DFT results

Task: estimate the r²SCAN+D3(BJ) result for monoclinic InSe.
Answer: minimum pair distance r_min around In sites 2.676 angstrom